[AM05] PdNi2B in Cmcm, +1% biaxial strain in the (001) plane: density of states within about 0.2 eV of the Fermi level = 0.654 states/eV per atom
[DFT (LDA)] PdNb2S4 in C2/m, No. 12: density of states within about 0.2 eV of the Fermi level = 0.532 states/eV per atom
[MN12-SX] CuAg in P4/mmm, No. 123, +1% uniaxial strain along [100]: density of states within about 0.2 eV of the Fermi level = 0.230 states/eV per atom
[DFT-HSE06] Ce2O2Cl5 in Cmmm, -2.25% biaxial strain in the (010) plane: density of states within about 0.2 eV of the Fermi level = 0.373 states/eV per atom
[DFT-PBEsol] Hf6HgBi2 in P-62m: density of states within about 0.2 eV of the Fermi level = 0.532 states/eV per atom, shear modulus (Hill average) = 48.74 GPa, Young's modulus (Hill average) = 128.7 GPa, elastic constant C11 = 189.5 GPa, elastic constant C12 = 99.60 GPa, elastic constant C13 = 89.63 GPa
[MS1] MoTi2Zr in P4/mmm, No. 123: density of states within about 0.2 eV of the Fermi level = 1.565 states/eV per atom, mean Fermi velocity = 2.778 10⁵ m/s
[TASK] Ti2MoGe6 in C222: density of states within about 0.2 eV of the Fermi level = 0.286 states/eV per atom
[DFT-PBEsol] ZnCrO2 in R-3m, No. 166: density of states within about 0.2 eV of the Fermi level = 0.344 states/eV per atom, mean Fermi velocity = 3.629 10⁵ m/s, spin polarisation near the Fermi level = 56.85 %, largest spin moment on one atom = 2.535 μB